Sc3Ni2Cu (P-3m1, #164) | r2SCAN | Sc–Ni nearest-neighbor distance: 2.70 Å | Sc–Cu nearest-neighbor distance: 2.75 Å